DFT results

Q: What does r2SCAN on HSE06 geometries give for Va_Ga in gallium arsenide GaAs (charge -1, spin 1, about C3v symmetry, nucleus: As with 4 Ga at 2.45 to 2.47 Å, 4.12 Å from the atom with the most spin, mean of 3 alike) (remark: probably depends on the cell's size; the isotropic part lacks core polarization; in a test radical the isotropic part was over 25% off the all-electron value)?
A: The isotropic part of the ⁷⁵As hyperfine interaction is 6.98 MHz and the axial hyperfine interaction parameter b for ⁷⁵As (where A∥ = a + 2b) is 6.09 MHz.

Task: estimate the B2GP-PLYP-D3(BJ)//ωB97X-D3(BJ) result for gaseous InBr (name: indium monobromide) (remark: not checked against measurements).
Answer: vertical ionization potential 9.23 eV, adiabatic IE 9.23 eV, electron affinity (vertical) 0.37 eV, adiabatic electron affinity 0.50 eV and first VDE of the corresponding monoanion 0.55 eV

Q: What does r2SCAN with semicore states give for an O atom (bonded to 1 In, 1 Ga and 1 Zn at 1.82 to 2.15 Å) in amorphous InGaZnO_x (In/Ga/Zn molar ratio 2/1/2) (quenched, defect-free, sample ID 4) (remark: such values missed their lab check; a learned potential made the glass)?
A: The ¹⁷O NMR quadrupolar coupling parameter C_Q is 6.04 MHz.

Q: What does transition-state theory on r2SCAN+rVV10 give for the etch step (*O)Si(OH)3 + H2O(g) → *OH + Si(OH)4(g) (H2O breaking the last Si-O back bond, with a neighbouring group of the surface as the proton's relay; once the site has reacted with 1 H2O) on amorphous SiO2 slab with an areal density of 4.1 OH per nm² (Si site, starting Si-O bonds (Å): 1.61, 1.62, 1.63, 1.64, cell 1.45 nm²) (remark: this method missed its lab check on barriers; one patch of a glass that a learned potential made; one site of one small amorphous model; the products lie above the transition state; the surface is metastable, as it has a lower form)?
A: The log10 r (r in s⁻¹ per free site) from the gas phase at 1 Torr, 25 °C is -8.4, the log10 r (r in s⁻¹ per free site) from the gas phase at 1 Torr, 250 °C is -4.4, the log10 r (r in s⁻¹ per free site) from the gas phase at 1 Torr, 600 °C is -2.1, the log10 k (k in s⁻¹) at 25 °C, starting from the adsorbed state is -7.6, the log10 k (k in s⁻¹) at 250 °C, starting from the adsorbed state is 0.7 and the log10 k (k in s⁻¹) at 600 °C, starting from the adsorbed state is 5.0.

Q: What does r2SCAN with semicore states give for a Ga atom (bonded to 4 O at 1.81 to 1.86 Å) in melt-quenched amorphous InGaZnO4 (quench rate 3 K/ps) (quenched, defect-free, sample ID 4) (remark: such values missed their lab check; a learned potential made the glass)?
A: The gallium-71 quadrupolar coupling C_Q is -16.5 MHz.

Task: estimate the scalar-relativistic r2SCAN result for the Zr–La pair (neutral atoms, isolated) (lowest potential curve found, separated-atom asymptote set to zero) (remark: not checked against measurements; r2SCAN's free Zr atom has a configuration that isn't the lowest in CCSD(T); r2SCAN's free La atom has a configuration that isn't the lowest in CCSD(T)).
Answer: interaction energy ΔE_int at 1.8 Å 6.179 eV, interaction energy ΔE_int at 2 Å 0.247 eV, interaction energy ΔE_int at 2.2 Å -1.832 eV and interaction energy ΔE_int at 2.4 Å -2.490 eV

Q: What does r2SCAN molecular dynamics give for one impact of a neutral 5 eV H atom on bare Si(100)-p(2×2) surface with asymmetric dimers (incident along the normal, on a line that passes 1.79 Å from Si at the top and 0.84 Å from Si 1.4 Å below the top, slab at 0 K) (remark: not checked against measurements; the slab is thin for this impact; one trajectory, not a mean)?
A: The exit angle of the transmitted H (from the normal) is 21 degrees and the scattering angle of the transmitted H (from its incident direction) is 21 degrees.

Task: estimate the optB88-vdW//rev-vdW-DF2 result for adsorbed CH2CCH on Al-terminated θ-CuAl2(001) (remark: the same calculation in rev-vdW-DF2 missed its lab check).
Answer: reaction energy of formation from gaseous CH4 and gaseous H2 2.77 eV

Q: What does scalar-relativistic CCSD(T) give for an isolated pair of neutral Mg and Sb atoms (lowest electronic state found, relative to the separate atoms) (remark: not checked against measurements)?
A: The interaction energy ΔE_int at 0.2 Å is 10869.2 eV, the interaction energy ΔE_int at 0.25 Å is 6697.8 eV, the interaction energy ΔE_int at 0.3 Å is 4449.9 eV, the interaction energy ΔE_int at 0.35 Å is 3106.2 eV, the interaction energy ΔE_int at 0.45 Å is 1587.1 eV and the interaction energy ΔE_int at 0.5 Å is 1170.0 eV.

Task: estimate the ωB97M-V/SMD//B3LYP-D4 result for the aqueous cleavage of the Si-N bond of Si(NHSiH3)2F-NHSiH3 (a cluster model of silicon nitride) by acid hydrolysis with H3O⁺ (3 further explicit waters, etchant at 1 mol/L, associative path) (remark: this method missed its lab check; ωB97M-V's Si-N barriers are far below those from measured etch rates).
Answer: gas-phase electronic contribution to ΔG‡ at 25 °C -54.1 kJ/mol, contribution of implicit solvation to the free energy of activation at 25 °C 35.5 kJ/mol, zero-point energy contribution to the Gibbs free energy of activation at 25 °C 10.6 kJ/mol, thermal enthalpy term in the activation free energy at 25 °C -0.2 kJ/mol and -TΔS term in the Gibbs free energy barrier at 25 °C 54.8 kJ/mol

Task: estimate the scalar-relativistic MP2 result for the P–Ag pair (neutral atoms, isolated) (lowest potential curve found, separated-atom asymptote set to zero) (remark: not checked against measurements).
Answer: interaction energy ΔE_int at 0.6 Å 747.2 eV, interaction energy ΔE_int at 0.7 Å 457.6 eV, interaction energy ΔE_int at 0.8 Å 283.2 eV, interaction energy ΔE_int at 0.9 Å 170.9 eV, interaction energy ΔE_int at 1 Å 104.1 eV and interaction energy ΔE_int at 1.1 Å 64.29 eV

Q: What does rev-vdW-DF2 give for the bond scission of adsorbed CH3CH(CH3)OH that gives CH3C(CH3)OH* and H* on iridium (111)?
A: The r(C···H) of the scissile bond in the transition structure is 1.86 Å, the absolute value of the transition-state imaginary frequency, frozen slab is 616 cm^-1, the net Bader charge on the adsorbate in the activated complex is 0.27 e and the ΔZPE‡ (forward) is -0.18 eV.